Relaxed structures from a DFT study of Sb on In's site at the inversion domain boundary of the type IDB* on (10-10) in InN (P63mc)

They can include metastable forms and reference structures, such as a clean host or a free molecule. Learned potentials proposed many of the starting structures, and made any amorphous part.

A guest at one site (In143N144Sb), relaxed in r2SCAN:
288
Lattice="10.6427 0 0 0 11.4441 0 0 0 36.9844" pbc="T T T"
In 3.545 0.015 0.975
In 7.093 0.019 0.981
In 10.642 0.015 0.975
N -0.001 3.568 0.975
N 3.544 3.568 0.975
N 7.093 3.565 0.982
In 3.546 5.741 0.965
In 7.093 5.737 0.964
In 10.64 5.741 0.965
N 3.547 9.289 0.961
N 7.093 9.293 0.952
N 10.64 9.289 0.961
N 1.772 0.703 2.007
N 5.315 0.707 2.006
N 8.871 0.708 2.006
In 1.772 2.872 1.995
In 5.315 2.876 2
In 8.871 2.876 2
N 1.772 6.429 1.985
N 5.321 6.425 1.988
N 8.865 6.425 1.988
In 1.772 8.602 1.984
In 5.325 8.599 1.978
In 8.861 8.599 1.978
In 1.772 5.728 4.03
In 5.324 5.74 4.039
In 8.862 5.74 4.039
N 1.772 9.297 4.03
N 5.327 9.292 4.018
N 8.86 9.292 4.018
In 1.772 0.022 4.063
In 5.31 0.014 4.057
In 8.877 0.014 4.057
N 1.772 3.555 4.051
N 5.314 3.564 4.06
N 8.872 3.564 4.06
N 0 6.407 5.041
N 3.544 6.407 5.041
In 3.553 8.573 5.024
In 10.634 8.573 5.024
N 0.002 0.716 5.108
N 3.541 0.716 5.108
N 7.093 0.696 5.067
In 0 2.883 5.074
In 3.544 2.883 5.074
In 7.093 2.857 5.056
N 7.093 6.436 5.062
In 7.093 8.61 5.058
In 7.094 0.029 7.13
N 7.094 3.566 7.102
In 7.094 5.732 7.11
In 0.03 5.871 7.138
In 3.514 5.871 7.138
N 3.622 9.202 7.052
N 10.566 9.202 7.052
N 7.094 9.312 7.11
In 3.557 11.362 7.135
In 10.63 11.363 7.135
N 0.069 3.683 7.162
N 3.476 3.682 7.162
Sb 1.772 2.732 7.924
N 5.3 0.723 8.098
N 8.887 0.723 8.098
In 5.308 2.927 8.107
In 8.88 2.927 8.107
N 5.337 6.384 8.126
N 8.851 6.384 8.126
N 1.772 6.574 8.116
In 5.344 8.591 8.111
In 8.843 8.591 8.111
In 1.773 8.869 8.186
N 1.773 11.166 8.308
N 1.774 2.84 10.038
In 1.774 0.556 10.248
In 5.321 0.67 10.263
In 8.869 0.67 10.263
N 5.324 2.878 10.257
N 8.866 2.878 10.257
In 1.774 6.432 10.253
In 5.318 6.378 10.282
In 8.872 6.378 10.282
N 5.321 8.585 10.278
N 8.87 8.585 10.278
N 1.774 8.586 10.361
In 0.019 3.534 11.199
In 3.529 3.534 11.199
N 3.563 0.005 11.291
N 10.627 0.005 11.291
In 7.095 3.55 11.258
N 0.017 5.688 11.257
N 3.53 5.688 11.257
N 7.095 5.71 11.281
In 3.558 9.273 11.284
In 7.095 9.264 11.262
In 10.632 9.273 11.284
N 7.095 11.434 11.26
In 0 0.693 13.33
In 3.549 0.693 13.33
In 7.096 0.684 13.316
N 0.019 2.862 13.263
N 3.53 2.862 13.263
N 7.096 2.852 13.306
In 0.005 6.405 13.307
In 3.544 6.405 13.307
In 7.096 6.416 13.327
N 3.557 8.572 13.335
N 7.096 8.583 13.322
N 10.635 8.572 13.335
In 5.312 3.543 14.31
In 8.88 3.543 14.31
In 1.775 3.55 14.321
N 1.774 5.717 14.335
N 5.317 5.713 14.331
N 8.874 5.713 14.331
In 1.775 9.26 14.338
In 5.325 9.267 14.348
In 8.867 9.267 14.348
N 1.774 11.435 14.341
N 5.324 11.441 14.341
N 8.867 11.441 14.341
In 1.775 0.683 16.388
In 5.324 0.687 16.388
In 8.869 0.687 16.388
N 1.775 2.855 16.37
N 5.317 2.858 16.364
N 8.876 2.858 16.364
In 1.775 6.409 16.383
In 5.321 6.405 16.381
In 8.873 6.405 16.381
N 1.775 8.579 16.391
N 5.325 8.575 16.395
N 8.868 8.575 16.395
In 0.003 3.546 17.4
In 3.548 3.546 17.4
In 7.097 3.545 17.39
N 0.003 5.716 17.407
N 3.548 5.716 17.407
N 7.097 5.715 17.403
In 0.001 9.268 17.412
In 3.549 9.268 17.412
In 7.097 9.268 17.416
N 0 11.439 17.41
N 3.55 11.439 17.41
N 7.097 11.44 17.412
N 0.002 2.858 19.45
N 3.549 2.858 19.45
N 7.097 2.859 19.443
In 0.002 0.686 19.458
In 3.55 0.686 19.458
In 7.097 0.688 19.459
In 0.002 6.408 19.456
In 3.549 6.408 19.456
In 7.097 6.406 19.453
N 0.002 8.579 19.461
N 3.55 8.579 19.461
N 7.097 8.577 19.463
In 1.776 3.549 20.475
In 5.324 3.549 20.473
In 8.87 3.549 20.473
N 1.776 5.719 20.48
N 5.324 5.719 20.479
N 8.871 5.719 20.479
In 1.776 9.271 20.482
In 5.323 9.271 20.482
In 8.871 9.271 20.482
N 1.776 11.442 20.482
N 5.324 11.442 20.482
N 8.871 11.442 20.482
In 1.776 0.688 22.532
In 5.323 0.689 22.532
In 8.871 0.689 22.532
N 1.776 2.86 22.526
N 5.324 2.86 22.524
N 8.87 2.86 22.524
In 1.776 6.41 22.53
In 5.324 6.41 22.529
In 8.871 6.41 22.529
N 1.776 8.582 22.531
N 5.323 8.581 22.531
N 8.871 8.581 22.532
In 0.002 3.556 23.543
In 3.55 3.556 23.543
In 7.097 3.556 23.543
In 0.002 9.278 23.547
In 3.55 9.278 23.547
In 7.097 9.278 23.547
N 0.002 0.002 23.554
N 3.55 0.002 23.554
N 7.097 0.002 23.554
N 0.002 5.723 23.552
N 3.55 5.723 23.552
N 7.097 5.723 23.552
In 0.002 0.691 25.61
In 3.549 0.691 25.61
In 7.097 0.691 25.61
N 0.001 2.856 25.594
N 3.549 2.856 25.594
N 7.097 2.856 25.594
In 0.002 6.412 25.609
In 3.549 6.412 25.609
In 7.097 6.412 25.609
N 0.002 8.577 25.597
N 3.549 8.577 25.597
N 7.097 8.577 25.597
N 1.775 0.017 26.603
N 5.323 0.017 26.603
N 8.87 0.017 26.603
In 1.775 3.531 26.596
In 5.323 3.531 26.596
In 8.87 3.531 26.596
N 1.775 5.738 26.601
N 5.323 5.738 26.601
N 8.87 5.738 26.601
In 1.775 9.254 26.597
In 5.323 9.254 26.597
In 8.87 9.254 26.597
In 1.774 0.038 28.764
In 5.322 0.038 28.764
In 8.869 0.038 28.764
N 1.774 3.552 28.758
N 5.322 3.552 28.758
N 8.869 3.552 28.758
In 1.774 5.76 28.762
In 5.322 5.76 28.762
In 8.869 5.76 28.762
N 1.774 9.275 28.758
N 5.322 9.275 28.758
N 8.869 9.275 28.758
In 0 8.601 29.749
In 3.548 8.601 29.749
In 7.095 8.601 29.749
N 0 0.714 29.766
N 3.548 0.714 29.766
N 7.095 0.714 29.766
In 0 2.879 29.751
In 3.548 2.879 29.751
In 7.095 2.879 29.751
N 0 6.435 29.763
N 3.548 6.435 29.763
N 7.095 6.436 29.763
In -0.001 0.013 31.817
In 3.547 0.013 31.817
In 7.095 0.013 31.817
N 3.547 3.566 31.809
N 7.094 3.566 31.809
N 10.642 3.566 31.809
In -0.001 5.734 31.813
In 3.547 5.734 31.813
In 7.095 5.734 31.813
N 0 9.289 31.805
N 3.547 9.289 31.805
N 7.094 9.289 31.805
N 1.773 0.708 32.834
N 5.321 0.708 32.836
N 8.868 0.708 32.836
In 1.773 2.879 32.832
In 5.321 2.879 32.833
In 8.868 2.879 32.833
N 1.773 6.429 32.83
N 5.321 6.429 32.829
N 8.868 6.429 32.829
In 1.773 8.601 32.827
In 5.32 8.601 32.826
In 8.869 8.601 32.826
In 1.772 0.017 34.884
In 5.32 0.018 34.886
In 8.867 0.018 34.886
N 1.772 3.568 34.883
N 5.321 3.567 34.885
N 8.866 3.567 34.885
In 1.772 5.739 34.879
In 5.32 5.738 34.878
In 8.867 5.738 34.878
N 1.772 9.291 34.876
N 5.319 9.291 34.874
N 8.868 9.291 34.874
N -0.001 0.708 35.911
N 3.545 0.708 35.911
N 7.094 0.708 35.914
In 3.546 2.878 35.908
In 7.094 2.878 35.912
In 10.641 2.878 35.908
N 3.547 6.429 35.901
N 7.094 6.429 35.9
N 10.641 6.429 35.901
In 3.546 8.601 35.898
In 7.094 8.601 35.894
In 10.641 8.601 35.898

A guest at one site (In143N144Sb), relaxed in r2SCAN:
288
Lattice="10.6427 0 0 0 11.4441 0 0 0 36.9844" pbc="T T T"
In 3.548 0.012 0.954
In 7.094 0.013 0.957
In 10.641 0.012 0.954
N 3.549 3.565 0.964
N 7.094 3.566 0.974
N 10.639 3.565 0.964
In 3.548 5.736 0.958
In 7.094 5.737 0.962
In 10.641 5.736 0.958
N 3.547 9.286 0.961
N 7.094 9.287 0.965
N 10.641 9.286 0.961
N 1.773 0.703 1.983
N 5.32 0.705 1.985
N 8.869 0.705 1.985
In 1.773 2.872 1.968
In 5.319 2.874 1.985
In 8.869 2.874 1.985
N 1.773 6.423 1.986
N 5.318 6.423 1.99
N 8.87 6.423 1.99
In 1.773 8.593 1.975
In 5.32 8.594 1.98
In 8.869 8.594 1.98
In 5.326 0.005 4.022
In 8.863 0.005 4.022
N 1.773 3.569 4.033
In 1.773 5.742 4.028
In 5.323 5.74 4.035
In 8.866 5.74 4.035
N 1.773 9.273 4.036
N 5.316 9.281 4.039
N 8.873 9.281 4.039
In 1.773 11.439 4.017
N 5.313 3.566 4.056
N 8.875 3.566 4.056
N 0.003 0.7 5.049
N 3.543 0.7 5.049
In 0.01 2.853 5.015
In 3.536 2.853 5.015
In 7.094 2.857 5.046
In 7.094 8.592 5.048
N 7.094 0.694 5.058
N 0.002 6.409 5.075
N 3.544 6.409 5.075
N 7.094 6.426 5.059
In 0 8.586 5.05
In 3.546 8.586 5.05
In 3.582 0.009 7.081
In 7.094 0.004 7.108
In 10.607 0.009 7.081
N 7.094 3.581 7.097
In 0.009 5.765 7.126
In 3.537 5.765 7.126
In 7.094 5.751 7.108
N 0.008 9.305 7.112
N 3.538 9.305 7.112
N 7.094 9.286 7.107
N 0.102 3.527 7.17
N 3.444 3.527 7.17
N 5.319 0.7 8.104
N 8.87 0.7 8.104
N 1.773 0.819 8.071
Sb 1.773 2.862 8.115
In 5.345 2.893 8.12
In 8.844 2.893 8.12
N 1.773 6.407 8.131
N 5.314 6.396 8.113
N 8.875 6.396 8.113
In 1.773 8.613 8.112
In 5.32 8.616 8.109
In 8.868 8.616 8.109
N 1.773 2.901 10.151
In 1.773 0.625 10.294
In 5.329 0.659 10.272
In 8.86 0.66 10.272
N 5.322 2.87 10.265
N 8.867 2.87 10.265
In 1.773 6.42 10.296
In 5.325 6.395 10.28
In 8.864 6.395 10.28
N 1.773 8.623 10.27
N 5.321 8.596 10.267
N 8.867 8.596 10.267
In 3.575 3.572 11.261
In 7.094 3.553 11.271
In 10.613 3.572 11.261
N 0.003 5.72 11.274
N 3.543 5.72 11.274
N 7.094 5.713 11.276
In 3.555 9.267 11.271
In 7.094 9.266 11.268
In 10.633 9.267 11.271
N 3.547 11.443 11.262
N 7.094 11.432 11.273
N 10.642 11.443 11.262
In -0.001 0.692 13.331
In 3.546 0.692 13.331
In 7.094 0.693 13.328
N 0.012 2.861 13.289
N 3.534 2.861 13.289
N 7.094 2.859 13.315
In 3.547 6.421 13.337
In 7.094 6.416 13.333
In 10.641 6.421 13.337
N 3.547 8.586 13.319
N 7.094 8.582 13.32
N 10.641 8.586 13.319
N 1.773 -0.001 14.337
N 5.319 -0.001 14.337
N 8.87 -0.001 14.337
In 5.317 3.547 14.336
In 8.872 3.547 14.336
In 1.773 3.555 14.341
N 1.773 5.722 14.342
N 5.319 5.716 14.34
N 8.869 5.716 14.34
In 1.773 9.271 14.346
In 5.322 9.271 14.346
In 8.866 9.271 14.346
In 1.773 0.688 16.394
In 5.319 0.687 16.393
In 8.868 0.687 16.393
N 1.773 2.858 16.382
N 5.316 2.858 16.38
N 8.872 2.858 16.38
In 1.773 6.412 16.397
In 5.32 6.409 16.395
In 8.868 6.409 16.395
N 1.773 8.581 16.391
N 5.32 8.579 16.391
N 8.868 8.579 16.391
In 0 3.549 17.413
In 3.546 3.549 17.413
In 7.094 3.547 17.407
N 3.546 5.718 17.413
N 7.094 5.717 17.412
N 10.642 5.718 17.413
In 3.547 9.27 17.416
In 7.094 9.27 17.416
In 10.641 9.27 17.416
N -0.001 11.441 17.412
N 3.546 11.441 17.412
N 7.094 11.441 17.41
In 3.546 0.687 19.462
In 7.094 0.687 19.461
In 10.641 0.687 19.462
N -0.001 2.857 19.458
N 3.546 2.857 19.458
N 7.094 2.858 19.454
In 3.546 6.409 19.464
In 7.094 6.408 19.462
In 10.641 6.409 19.464
N 3.546 8.58 19.462
N 7.094 8.579 19.462
N 10.641 8.58 19.462
In 1.772 3.549 20.483
In 5.321 3.549 20.481
In 8.867 3.549 20.481
N 1.772 5.719 20.484
N 5.32 5.719 20.484
N 8.867 5.719 20.484
In 1.772 9.271 20.485
In 5.32 9.271 20.484
In 8.867 9.271 20.484
N 1.772 11.441 20.484
N 5.32 11.441 20.483
N 8.867 11.441 20.483
In 1.772 0.687 22.534
In 5.32 0.687 22.533
In 8.867 0.687 22.533
N 1.772 2.858 22.531
N 5.32 2.858 22.529
N 8.867 2.858 22.529
In 1.772 6.409 22.535
In 5.32 6.409 22.534
In 8.867 6.409 22.534
N 1.772 8.58 22.532
N 5.32 8.58 22.532
N 8.867 8.58 22.532
In 3.546 3.554 23.547
In 7.094 3.554 23.546
In 10.641 3.554 23.546
In 3.546 9.276 23.548
In 7.094 9.276 23.548
In 10.641 9.276 23.548
N 3.546 0 23.554
N 7.094 -0.001 23.554
N 10.641 0 23.554
N 3.546 5.721 23.555
N 7.094 5.721 23.555
N 10.641 5.721 23.554
In 3.546 0.687 25.61
In 7.094 0.687 25.61
In 10.641 0.687 25.61
N 3.546 2.852 25.596
N 7.094 2.852 25.596
N 10.641 2.852 25.596
In 3.546 6.409 25.611
In 7.094 6.409 25.611
In 10.641 6.409 25.611
N 3.546 8.574 25.597
N 7.094 8.574 25.597
N 10.641 8.574 25.597
N 1.772 0.013 26.6
N 5.32 0.013 26.6
N 8.867 0.013 26.6
In 1.772 3.528 26.596
In 5.32 3.528 26.596
In 8.867 3.528 26.596
N 1.772 5.735 26.601
N 5.32 5.735 26.601
N 8.867 5.735 26.601
In 1.772 9.25 26.596
In 5.32 9.25 26.596
In 8.867 9.25 26.596
In 1.772 0.034 28.761
In 5.32 0.034 28.761
In 8.868 0.034 28.761
N 1.772 3.549 28.757
N 5.32 3.549 28.756
N 8.868 3.549 28.756
In 1.772 5.755 28.761
In 5.32 5.755 28.761
In 8.868 5.755 28.761
N 1.772 9.271 28.757
N 5.32 9.271 28.756
N 8.868 9.271 28.756
In 3.546 2.874 29.748
In 7.094 2.874 29.747
In 10.641 2.874 29.748
In 3.546 8.596 29.747
In 7.094 8.596 29.747
In 10.641 8.596 29.747
N 3.546 0.71 29.76
N 7.094 0.71 29.76
N 10.641 0.71 29.76
N 3.546 6.431 29.761
N 7.094 6.432 29.761
N 10.641 6.431 29.761
In 3.547 0.007 31.809
In 7.094 0.007 31.809
In 10.641 0.007 31.809
N 3.547 3.562 31.804
N 7.094 3.563 31.803
N 10.641 3.562 31.804
In 3.547 5.729 31.81
In 7.094 5.73 31.81
In 10.641 5.729 31.81
N 3.547 9.284 31.803
N 7.094 9.284 31.803
N 10.641 9.284 31.803
N 1.773 0.704 32.825
N 5.32 0.704 32.825
N 8.867 0.704 32.825
In 1.773 2.875 32.824
In 5.321 2.875 32.825
In 8.867 2.875 32.825
N 1.773 6.425 32.826
N 5.32 6.426 32.827
N 8.867 6.426 32.827
In 1.773 8.596 32.823
In 5.32 8.597 32.823
In 8.867 8.597 32.823
In 1.773 0.012 34.872
In 5.321 0.013 34.873
In 8.867 0.013 34.873
N 1.773 3.565 34.876
N 5.322 3.565 34.876
N 8.866 3.565 34.876
In 1.773 5.735 34.874
In 5.321 5.735 34.875
In 8.867 5.735 34.875
N 1.773 9.287 34.873
N 5.321 9.287 34.874
N 8.867 9.287 34.874
N 3.547 0.705 35.895
N 7.094 0.706 35.897
N 10.642 0.705 35.895
In 3.548 2.875 35.894
In 7.094 2.876 35.901
In 10.64 2.875 35.894
N 3.547 6.426 35.898
N 7.094 6.426 35.901
N 10.642 6.426 35.898
In 3.547 8.597 35.893
In 7.094 8.597 35.896
In 10.641 8.597 35.893

A guest at one site (In143N144Sb), relaxed in r2SCAN:
288
Lattice="10.6427 0 0 0 11.4441 0 0 0 36.9844" pbc="T T T"
In 0.002 0.012 0.959
In 3.546 0.02 0.964
In 7.1 0.02 0.964
N 0.002 3.57 0.962
N 3.547 3.568 0.966
N 7.099 3.568 0.966
In 0.002 5.74 0.956
In 3.55 5.74 0.958
In 7.096 5.74 0.958
N 0.002 9.288 0.965
N 3.548 9.295 0.966
N 7.098 9.295 0.966
N 1.763 0.71 2.009
N 5.323 0.71 1.989
N 8.883 0.71 2.009
In 1.773 2.883 1.979
In 5.323 2.88 1.98
In 8.873 2.883 1.979
N 1.775 6.426 1.989
N 5.323 6.432 1.984
N 8.872 6.426 1.989
In 1.777 8.594 1.975
In 5.323 8.6 1.98
In 8.869 8.594 1.975
In 1.808 0.004 4.029
In 5.323 0.018 4.026
In 8.839 0.004 4.029
N 1.768 3.558 4.043
N 5.323 3.57 4.037
N 8.879 3.558 4.043
In 1.778 5.74 4.031
In 5.323 5.74 4.027
In 8.869 5.74 4.032
N 1.777 9.292 4.042
N 5.323 9.294 4.039
N 8.87 9.292 4.042
In 3.553 2.884 5.05
In 7.093 2.884 5.05
In 0.002 8.59 5.016
In 3.556 8.583 5.049
In 7.091 8.583 5.049
N 3.549 0.715 5.064
N 7.097 0.715 5.064
In 0.002 2.911 5.064
N 0.002 6.44 5.066
N 3.549 6.421 5.059
N 7.098 6.421 5.059
N 0.002 0.667 5.187
Sb 0.002 0.015 7.113
In 3.571 0.013 7.093
In 7.075 0.013 7.093
N 0.002 3.584 7.113
N 3.543 3.567 7.111
N 7.103 3.567 7.111
In 3.551 5.743 7.112
In 7.096 5.743 7.112
In 0.002 5.755 7.115
N 3.549 9.307 7.103
N 7.097 9.307 7.103
N 0.002 9.424 7.112
N 1.668 0.659 8.05
N 5.323 0.703 8.109
N 8.978 0.659 8.05
In 1.773 2.949 8.118
In 5.323 2.916 8.118
In 8.874 2.949 8.118
N 1.771 6.434 8.103
N 5.323 6.411 8.107
N 8.876 6.434 8.104
In 1.807 8.623 8.126
In 5.323 8.615 8.113
In 8.84 8.623 8.126
In 1.763 0.662 10.301
In 5.323 0.67 10.279
In 8.883 0.662 10.301
N 1.778 2.845 10.253
N 8.868 2.845 10.253
N 5.323 2.871 10.27
In 1.773 6.393 10.278
In 5.323 6.381 10.274
In 8.873 6.393 10.279
N 1.772 8.601 10.27
N 5.323 8.588 10.268
N 8.874 8.601 10.27
In 0.002 3.539 11.263
In 3.551 3.545 11.266
In 7.095 3.545 11.267
N 0.002 5.7 11.267
N 3.544 5.706 11.267
N 7.102 5.706 11.267
In 0.002 9.256 11.281
In 3.554 9.261 11.269
In 7.092 9.261 11.269
N 0.002 11.422 11.277
N 3.543 11.429 11.253
N 7.103 11.429 11.253
In 0.001 0.685 13.342
In 3.548 0.685 13.324
In 7.098 0.685 13.324
N 0.001 2.851 13.309
N 3.546 2.851 13.312
N 7.099 2.851 13.312
In 0.001 6.401 13.33
In 3.549 6.406 13.327
In 7.097 6.406 13.327
N 0.001 8.569 13.323
N 3.548 8.574 13.317
N 7.097 8.574 13.317
In 1.775 3.541 14.343
In 5.323 3.54 14.339
In 8.87 3.541 14.343
N 1.776 5.71 14.34
N 5.323 5.71 14.337
N 8.87 5.71 14.34
In 1.777 9.259 14.346
In 5.323 9.26 14.343
In 8.869 9.259 14.347
N 1.777 11.431 14.339
N 5.323 11.433 14.33
N 8.868 11.431 14.339
In 1.776 0.68 16.394
In 5.322 0.68 16.387
In 8.869 0.68 16.394
N 1.774 2.85 16.387
N 5.322 2.85 16.385
N 8.871 2.85 16.387
In 1.775 6.402 16.394
In 5.322 6.402 16.391
In 8.87 6.402 16.394
N 1.775 8.572 16.392
N 5.322 8.573 16.389
N 8.87 8.572 16.392
In 0.001 3.542 17.414
In 3.549 3.541 17.412
In 7.096 3.541 17.412
N 0.001 5.712 17.413
N 3.549 5.712 17.412
N 7.096 5.712 17.412
In 0.001 9.263 17.416
In 3.549 9.263 17.415
In 7.095 9.263 17.415
N 0.001 11.434 17.411
N 3.551 11.434 17.411
N 7.094 11.434 17.411
In 0.001 0.683 19.462
In 3.549 0.683 19.461
In 7.095 0.683 19.461
N 0.001 2.853 19.461
N 3.549 2.853 19.459
N 7.096 2.853 19.459
In 0.001 6.405 19.463
In 3.549 6.404 19.462
In 7.096 6.404 19.462
N 0.001 8.575 19.463
N 3.549 8.575 19.462
N 7.096 8.575 19.462
In 1.775 3.545 20.483
In 5.322 3.545 20.483
In 8.869 3.545 20.483
N 1.775 5.715 20.484
N 5.322 5.715 20.484
N 8.869 5.715 20.484
In 1.775 9.268 20.484
In 5.322 9.267 20.484
In 8.869 9.268 20.484
N 1.775 11.438 20.483
N 5.322 11.438 20.484
N 8.869 11.438 20.483
In 1.775 0.685 22.533
In 5.322 0.685 22.534
In 8.869 0.685 22.533
N 1.775 2.856 22.532
N 5.322 2.856 22.532
N 8.87 2.856 22.532
In 1.775 6.407 22.534
In 5.322 6.407 22.534
In 8.869 6.407 22.534
N 1.775 8.578 22.533
N 5.322 8.578 22.533
N 8.87 8.578 22.533
In 0.001 3.553 23.547
In 3.548 3.553 23.547
In 7.096 3.553 23.547
In 0.001 9.275 23.548
In 3.548 9.275 23.548
In 7.096 9.275 23.548
N 0.001 5.72 23.555
N 3.548 5.72 23.555
N 7.096 5.72 23.555
N 0.001 11.442 23.555
N 3.548 11.442 23.555
N 7.096 11.442 23.555
In 0.001 0.688 25.611
In 3.548 0.688 25.611
In 7.096 0.688 25.611
N 0.001 2.852 25.597
N 3.548 2.852 25.597
N 7.096 2.852 25.597
In 0.001 6.41 25.611
In 3.548 6.41 25.611
In 7.096 6.41 25.611
N 0.001 8.574 25.598
N 3.548 8.574 25.598
N 7.096 8.574 25.598
N 1.774 0.014 26.602
N 5.322 0.014 26.602
N 8.87 0.014 26.602
In 1.774 3.529 26.597
In 5.322 3.529 26.597
In 8.87 3.529 26.597
N 1.774 5.735 26.601
N 5.322 5.735 26.601
N 8.87 5.735 26.601
In 1.774 9.251 26.597
In 5.322 9.251 26.597
In 8.87 9.251 26.598
In 1.775 0.035 28.762
In 5.322 0.035 28.762
In 8.87 0.035 28.762
N 1.775 3.551 28.757
N 5.322 3.551 28.757
N 8.87 3.551 28.757
In 1.775 5.757 28.761
In 5.322 5.758 28.761
In 8.87 5.758 28.761
N 1.775 9.273 28.758
N 5.322 9.273 28.758
N 8.87 9.273 28.758
In 0.001 2.877 29.747
In 3.549 2.877 29.748
In 7.096 2.877 29.748
In 0.001 8.599 29.748
In 3.549 8.599 29.748
In 7.096 8.599 29.748
N 0.001 0.712 29.762
N 3.549 0.712 29.763
N 7.096 0.712 29.763
N 0.001 6.434 29.76
N 3.549 6.434 29.761
N 7.096 6.434 29.761
In 0.001 0.011 31.811
In 3.549 0.011 31.813
In 7.096 0.011 31.813
N 0.001 3.566 31.803
N 3.549 3.566 31.804
N 7.096 3.566 31.804
In 0.001 5.733 31.81
In 3.549 5.733 31.81
In 7.096 5.733 31.81
N 0.001 9.288 31.804
N 3.549 9.288 31.805
N 7.096 9.288 31.805
N 1.775 0.707 32.828
N 5.323 0.707 32.832
N 8.87 0.707 32.828
In 1.775 2.878 32.823
In 5.323 2.878 32.825
In 8.87 2.878 32.823
N 1.775 6.429 32.826
N 5.323 6.43 32.827
N 8.87 6.429 32.826
In 1.775 8.6 32.824
In 5.323 8.601 32.826
In 8.87 8.6 32.824
In 1.775 0.016 34.875
In 5.323 0.018 34.881
In 8.871 0.016 34.875
N 1.775 3.569 34.875
N 5.323 3.569 34.877
N 8.87 3.569 34.875
In 1.776 5.739 34.873
In 5.323 5.74 34.874
In 8.87 5.739 34.873
N 1.775 9.291 34.876
N 5.323 9.292 34.878
N 8.87 9.291 34.876
N 0.001 0.708 35.904
N 3.546 0.709 35.906
N 7.1 0.709 35.906
In 0.001 2.879 35.893
In 3.548 2.88 35.896
In 7.097 2.88 35.896
N 0.001 6.43 35.897
N 3.548 6.431 35.898
N 7.097 6.431 35.898
In 0.001 8.6 35.893
In 3.549 8.601 35.896
In 7.097 8.601 35.896
